Calculated properties

## In2Se (diindium selenide) (space group P6_3/mmc), (0001) slab, 11.3 Å thick film
PBEsol results
work function: 3.61 eV

## Zr3Ni4Si2 (zirconium nickel silicide) (space group P-62m)
PET-OMat-S (machine-learned potential) results
elastic constant C44: 103.9 GPa
ν_VRH: 0.292
longitudinal wave speed cL in a polycrystal: 6.095 km/s
aggregate shear-wave velocity VS: 3.305 km/s
θD from the mean sound velocity: 446.5 K

## Mg4Zn3O7 (magnesium zinc oxide) (space group R-3m), substitutional In on the Zn site (site 1 of 2), 16.7% In substitution
r2SCAN results
a: 3.010 angstrom
cell parameter along the c axis: 52.30 angstrom
⟨d⟩ from the doped site to its 6 NNs: 2.410 angstrom
relative change in volume per atom: 3.174 %

## SrCaRu2Ge2 (strontium calcium ruthenium germanide) (space group P4mm), neutral Ca-on-Sr antisite, periodic cell with 24 atoms
LAK results
electronic density of states near the Fermi level (within about 0.4 eV): 0.378 states/eV per atom

## Li2PtH6 (lithium hexahydridoplatinate(IV)) (space group Fm-3m), substitutional Cr on the Pt site, substituted fraction x = 1/8
HSE06 results
computed largest Eg near the Fermi energy: 3.449 eV
computed gap between the highest occupied and lowest unoccupied levels: 0.000 eV
net spin magnetisation per cell: 4 μ_B
maximum local spin moment: 2.900 μ_B

## ScZr3Ru4 intermetallic (space group R-3m)
MACE-MPA-0 (machine-learned potential) results
elastic constant C44: 107.4 GPa
ν_VRH: 0.297
longitudinal wave speed cL in a polycrystal: 5.808 km/s
aggregate shear-wave velocity VS: 3.121 km/s
θD from the mean sound velocity: 400.8 K

## BaVF6 (barium vanadium fluoride) (space group R-3m), (11-20) slab, 11.1 Å thick film
HISS results
remark: doubtful: it includes the strain energy of another functional's geometry
E_surf: 0.17 J m⁻²

## Ag1 B2 Ba2 O6 (space group C2/m), neutral vacancy on the Ag sublattice, periodic cell with 66 atoms
vdW-DF-cx results
electronic density of states near the Fermi level (within about 0.4 eV): 0.116 states/eV per atom

## Hf3Ge2 (hafnium germanide) (space group P4/mbm), substitutional Cd on the Ge site, substituted fraction x = 1/12
PBEsol results
substitution energy E_sub: 2.40 eV

## AuZn5 (space group P-62m)
MS2 results
electronic density of states near the Fermi level (within about 0.4 eV): 0.173 states/eV per atom

## AuO (gold oxide) (space group C2/c), neutral vacancy on the Au sublattice (next to 4 O), 32-atom host supercell, O-rich regime
PBEsol results
energy of formation: 1.10 eV

## CaAgAl6 (space group P4/mmm), neutral Al vacancy (5-fold site), 32-atom cell
HSE06 results
electronic density of states near the Fermi level (within about 0.4 eV): 0.237 states/eV per atom

## UWB4 (space group Cmmm), Sr substituting for U, 1 in 4
HSE12 results
electronic density of states near the Fermi level (within about 0.4 eV): 0.166 states/eV per atom
spin polarisation in the vicinity of the Fermi level: 0.75 %
maximum local spin moment: 1.700 μ_B

## Ti3Al (trititanium aluminide) (space group I4/mmm), neutral vacancy on the Ti sublattice (site 1 of 2), 36-atom host supercell, Ti-rich regime
HSE06 results
remark: doubtful: it includes the strain energy of another functional's geometry
energy of formation: 2.79 eV

## Cu7P (copper phosphide) (space group Fm-3m), neutral Cu-on-P antisite, 32-atom host supercell, P-rich regime
PBEsol results
energy of formation: -0.16 eV

## Ag2GeS3 (space group Cmc21), Se substituting for S (next to 1 Ge), 1 in 24
r2SCAN results
substitution energy E_sub: 0.21 eV

## ordered Hf0.5Ti0.5Ni2 (space group F-43m), neutral vacancy on the Ni sublattice, periodic cell with 24 atoms
r²SCAN+SOC results
electronic density of states near the Fermi level (within about 0.4 eV): 1.001 states/eV per atom

## Rb3K2LiBi2 intermetallic (space group R-3m)
HSE06 results
elastic constant C33: 27.58 GPa
elastic constant C44: 2.40 GPa
ν_VRH: 0.300

## PtPd9Zn2 intermetallic (space group P4/mmm), substitutional Ag on the Pd site (site 1 of 4), substituted fraction x = 1/36
HSE06 results
remark: doubtful: it includes the strain energy of another functional's geometry
substitution energy E_sub: 0.04 eV

## Mg6CdZnS8 (magnesium cadmium zinc sulfide) (space group P4/mmm), neutral Cd-on-Mg antisite (site 1 of 3), periodic cell with 32 atoms
GW (G0W0@HSE06) results
computed largest Eg near the Fermi energy: 1.529 eV
computed gap between the highest occupied and lowest unoccupied levels: 1.529 eV

## Ge2Bi2STe4 (space group R3m), neutral Te vacancy (next to 3 Ge), 36-atom cell, from the pure elements
mBEEF results
remark: doubtful: it includes the strain energy of another functional's geometry
energy of formation: 2.29 eV

## Ti2TaSi2 (titanium tantalum silicide) (space group P4/mbm)
AM05 results
electronic density of states near the Fermi level (within about 0.2 eV): 0.446 states/eV per atom

## As1 Hf2 P7 Zr6 (space group Fmm2), dopants close together
HSE06 results
remark: doubtful: it includes the strain energy of another functional's geometry
E_int of the pair (< 0 for attraction): -0.028 eV

## WSnS4 (space group C2/m), sheet, 4 layers
SCAN+rVV10 results
computed E_gap: 0.00 eV

## Co5Rh2Ni intermetallic (space group Cm)
HSE12s results
remark: doubtful: the run may have ended in a false, metastable or unconverged electronic or spin state
electronic density of states near the Fermi level (within about 0.4 eV): 0.367 states/eV per atom
spin polarisation in the vicinity of the Fermi level: -29.93 %
maximum local spin moment: 2.408 μ_B

## Ti6PdSb (titanium palladium antimonide) (space group Pm-3), substitutional Ni on the Pd site, substituted fraction x = 1/4
PBEsol+DMFT results
largest persistent d-electron local moment in the paramagnet: 0.181 μ_B
highest instantaneous on-site magnetic moment of the d electrons: 1.679 μ_B

## S2 Se1 Te1 W2 (space group Cm), two-dimensional structure, 2-layer stack
r²SCAN+D3(BJ) results
remark: doubtful
ionization potential: 5.90 eV

## KVS2O8 (space group C2/m), neutral V interstitial, 36-atom cell
mBEEF results
net spin magnetisation per cell: 11 μ_B
maximum local spin moment: 2.722 μ_B

## Co3Pt5 intermetallic (space group P4/mmm), (1 1 0) slab, 9.5 Å thick film
HSE06 results
computed E_gap: 0.00 eV

## Mo8Cr intermetallic (space group I4/mmm)
PBEsol results
lowest zone-centre optic mode frequency (negative when imaginary): 145.8 cm⁻¹

## Ir6NiGa5 intermetallic (space group Immm)
PBEsol results
volume per atom: 13.5 Å3/atom

## MgMoF5 (space group C2/c), neutral F vacancy (site 3 of 3), 28-atom cell
r2SCAN results
remark: not the ground state
mean radial displacement of the defect's first coordination shell (positive outward): -0.042 angstrom
displacement d_max of the most displaced host atom: 0.274 angstrom